First-principles data

Formula  Space group  Case  Method  Remark  Result
free-standing monolayer WSe2 (2H) under 4% biaxial tension  -  -  r²SCAN+rVV10  -  calculated energy gap 1.12 eV
C  Fd-3m  undissociated screw dislocation, b = 1/2⟨110⟩, ξ ∥ ⟨110⟩, most favourable core geometry identified, periodic array of dipoles with cores spaced 10 Å  DFT-r2SCAN  not checked against measurements  lower end of the bond-angle range in the core region 93 degrees; maximum bond angle at the dislocation core 125 degrees; (ΔV/V_bulk)_min of the atomic Voronoi cells at the core -6.3 %; maximum change in atomic Voronoi volume relative to bulk at the dislocation core 13.9 %
ZrO2 (polar orthorhombic, No. 29) doped with In and Ta on 6.25% and 6.25% of the cation sites respectively  -  0 GPa, Zr28In2Ta2O64 quasirandom supercell, single configuration, single domain, 1-axis on the long axis, 3-axis on the polarization vector as defined from cubic fluorite  DFT-HSE06  not checked against measurements  piezoelectric tensor element e33 -1.51 C/m²; piezoelectric tensor element e31 -2.47 C/m²; piezoelectric tensor element e32 -1.81 C/m²; piezoelectric tensor element e15 -0.37 C/m²; piezoelectric tensor element e24 0.63 C/m²
gas-phase DEA reaction Hf(GeH3)Cl3 + e⁻ → Hf(GeH3)Cl2 + Cl⁻  -  -  ωB97M-V//ωB97X-D3(BJ)  not checked against measurements  Eth (thermochemical, 0 K) 1.83 eV
clean Ag(111)  -  ordered monolayer of the thiol C4H10S (R-SH → RS* + ½ H2, R = butyl)  r²SCAN+rVV10 on rev-vdW-DF2 geometries  this kind of calculation missed its lab check; without the metal adatoms that real thiolates bind  packing density with the lowest energy per molecule among 3.97, 4.63 and 5.56 3.97 molecules/nm²
free-standing (010) slab of monoclinic (P21/c) HfO2 with 6 cation layers  -  both in-plane lattice parameters strained by -3%, bare faces  one-shot HSE06 on r²SCAN+rVV10 orbitals and geometries  not checked against measurements; the k-mesh can miss a band edge  bulk-referenced electron affinity (average of the two surfaces) 3.30 eV
amorphous InGaZnO4 (cooled at 3 K/ps)  -  In atom (bonded to 5 O and 1 H; to 6 O without the defect; 2.04 Å from the defect) at an O vacancy holding one H (charge +1; as H on metal; the missing O was bonded to 3 In; nearest metals In at 1.9 Å, In at 2.2 Å, In at 2.3 Å, Ga at 2.9 Å and Ga at 3.5 Å)  DFT-r2SCAN  not checked against measurements; a learned potential made the glass; without the cell's charged background, about 0.2 eV higher per unit of positive charge; with the core hole its sign may differ  initial-state contribution to the In 1s binding energy shift from the average over In atoms in the defect-free film 0.69 eV; In 1s binding energy shift in the initial-state approximation, relative to the same atom without the defect 0.57 eV
antiphase boundary on (0 0 1) with displacement vector 1/2[1 0 0] in fluorite AuAl2  -  -  PBEsol + Landauer transport  the same calculation in r2SCAN missed its lab check on pure metals' clean boundaries  resistance-area product 0.543 fΩ m²; average probability of electron reflection 28.8 %; G/A (Landauer) 0.5298 ×10¹⁵ S/m²
the gas-phase dissociative ionization e⁻ + MgCp(NCO) → Mg(NCO) + Cp⁺ + 2 e⁻  -  -  PBE0-D3(BJ)//ωB97X-D3(BJ)  not checked against measurements  Eth (thermochemical, 0 K) 11.72 eV
perovskite SrTiO3 supercell of 4 formula units with 1 Ti replaced by Ga and another 1 by Ta  -  lowest-energy configuration found, zero stress, space group P4, pseudocubic axes with a ≤ b ≤ c  PBEsol on r²SCAN+rVV10 geometries  not checked against measurements  average a-axis dynamical effective charge of gallium 4.23 e; mean Born charge of gallium in the b direction 4.23 e; avg. Ga Born effective charge (BEC, cc component) 4.09 e; average a-axis dynamical effective charge of titanium 6.26 e; mean Born charge of titanium in the b direction 6.26 e; avg. Ti Born effective charge (BEC, cc component) 6.87 e
W impurity in a Σ13 [001](510) symmetric tilt boundary of BCC Mo  -  solute in place of Mo, solute density per area 1.32 nm⁻²  LAK + Landauer transport  the same calculation in r2SCAN missed its lab check on pure metals' clean boundaries; the solute hardly binds there; the solute's site lies off the boundary plane; may not be converged  RA_doped − RA_clean 0.007 fΩ m²; resistance-area product 0.632 fΩ m²; average probability of electron reflection 42.9 %; G/A (Landauer) 0.6797 ×10¹⁵ S/m²
bond scission of adsorbed RuH(PF3)2 that gives RuH(PF3)* and PF3* on the Al-terminated (100) surface of RuAl  -  -  RPBE//rev-vdW-DF2  only an estimate, as no saddle converged  ETS − EIS, with the adsorbed reactant as initial state 2.02 eV
gaseous C6F12O⁺  -  doublet, cation of: perfluoro(2-methyl-3-pentanone)  ωB97X-D3(BJ)  -  maximum Hirshfeld Nα − Nβ on one F atom 0.06; minimum Hirshfeld atomic spin population ρs(C) 0.01; maximum Hirshfeld Nα − Nβ on one C atom 0.14; net Hirshfeld spin population at the O site 0.43
H-capped silicon (100)-(2×1) surface, one H on each atom of the dimers  -  reaction Si-H* + PCl3 → Si-Cl* + PHCl2, 10 Pa gas pressure, 1.18 nm² cell  transition-state theory on HSE06-D3(BJ)//r²SCAN+rVV10  r2SCAN+rVV10 missed its lab check on sticking probabilities  base-10 logarithm of the per-site net rate in s⁻¹ at 150 °C, assuming no competing reactions -10.5; base-10 logarithm of the per-site net rate in s⁻¹ at 250 °C, assuming no competing reactions -8.4; base-10 logarithm of the per-site net rate in s⁻¹ at 350 °C, assuming no competing reactions -6.9; base-10 logarithm of the per-site net rate in s⁻¹ at 450 °C, assuming no competing reactions -5.8
zinc-blende Ge0.5Si0.5  -  substitutional Ta on the Ge site (TaGe)  r²SCAN with HSE06 band edges  a charge may not be stable  most positive stable charge state 1 e
amorphous ternary oxide containing gallium and zinc in a mole ratio of 1 to 1  -  Ga atom (neighbours O at 1.81, 1.85, 1.91 and 1.94 Å; nearest metal Ga at 2.87 Å; 3.19 Å from the defect) at interstitial H (charge 0; as H on metal; nearest metals Zn at 1.8 Å, Zn at 1.9 Å, Ga at 2.5 Å, Ga at 3.2 Å and Zn at 3.5 Å)  DFT-r2SCAN  a learned potential made the glass; the structure isn't a minimum in HSE06; this form is never the stable one in HSE06  s-projected atomic spin population (PAW sphere) -0.001 electrons; p-orbital spin population in the atom's PAW sphere -0.002 electrons; d-orbital spin population in the atom's PAW sphere 0.001 electrons
clean β-Ga2O3(010)  -  reaction Ga* + SnCl4(g) → [1 Sn in Ga's place, with 1 Cl adsorbed]* + GaCl3(g) at a top Ga atom (originally bonded to 3 O), lateral cell area of 1.37 nm²  HSE06-D3(BJ)//r²SCAN+rVV10  not checked against measurements; the surface is metastable, as it has a lower form  energy change of the conversion reaction -0.67 eV
oxygen interstitial defect in amorphous In-Ga-Zn oxide of metal composition In:Ga:Zn = 2:1:2  -  charge -1, with O bonded to Zn at 1.90 Å, Ga at 1.98 Å, In at 2.20 Å  DFT-r2SCAN  a learned potential made the glass  net atomic charge of that O from Bader analysis -1.14 e
reaction CH3C(C)CH3(a) → CH3C(C)CH2(a) + H(a) on Al-terminated γ-TiAl(110)  -  -  r²SCAN+rVV10//rev-vdW-DF2  not checked against measurements; the slab's lower magnetic state isn't used  reaction energy with each species adsorbed separately -0.17 eV
clean Pt(111)  -  reaction SiMe2(NMe2)2 → C6H17N2Si* + H* (by C-H scission; SiMe2(NMe2)2 = bis(dimethylamino)dimethylsilane), lateral cell area: 1.07 nm²  r²SCAN+rVV10  this method missed its lab check on barriers; its electronic state is in doubt  activation energy Ea referenced to the adsorbed state 0.60 eV; ETS relative to the separated reactants -1.48 eV
amorphous mixed oxide of indium, gallium and zinc in the atomic proportions 4:2:3  -  O atom (neighbours Ga at 1.93 Å (which has 4 O), Zn at 1.94 Å (3 O), Zn at 2.00 Å (4 O), Zn at 2.16 Å (4 O); 2.61 Å from the defect) at an O vacancy (charge +2; the missing O was bonded to 2 In and 2 Zn; nearest metals Zn at 2.3 Å, In at 2.5 Å, Zn at 2.6 Å, In at 3.1 Å and In at 3.3 Å)  LAK with a full core hole on r²SCAN geometries  such values missed their lab check; a learned potential made the glass  O K-edge onset energy relative to that of the same atom in the defect-free cell -0.29 eV; O K-edge XAS centroid shift vs. the same atom in the defect-free structure -0.16 eV
reaction Rh(Me-amd)(CO)* → Rh(CO)* + Me-amd* on Rh(111)  -  Me-amd: N,N'-dimethylacetamidinate  optB88-vdW//rev-vdW-DF2  the same calculation in rev-vdW-DF2 missed its lab check  ETS − EIS, with the adsorbed reactant as initial state 0.58 eV
YPdSn  Pnma  r2SCAN structure, axes b < a < c  PBEsol + Boltzmann transport with a constant mean free path  the same calculation in r2SCAN missed its lab check; a component's sign depends on the scattering that is assumed  ordinary low-field Hall coefficient RH for B ∥ a at 295 K (negative for electrons) 5.82 ×10⁻¹⁰ m³/C; ordinary RH at 295 K (H ∥ b, low-field limit, negative if electron-like) -0.402 ×10⁻¹⁰ m³/C; ordinary Hall coefficient R0 in the low-field limit (T = 295 K, H ∥ c, negative for electrons) 3.54 ×10⁻¹⁰ m³/C; orientation-averaged normal Hall coefficient at 295 K (low field, negative for n-type conduction) 2.98 ×10⁻¹⁰ m³/C
F-covered monoclinic ZrO2(-111), 18.0 F atoms/nm²  -  etch step *ZrF5 + *O + HF(g) + H2O(g) → *ZrF5-F + *O-H + H2O(g) (HF splitting its H-F bond over ZrF5 and O, with H2O as the proton's relay), lateral cell area of 1.33 nm²  ωB97M-V//r²SCAN+rVV10  not checked against measurements; the surface is metastable, as it has a lower form  combined adsorption energy of the two reactant molecules before reaction (negative = exothermic) -1.71 eV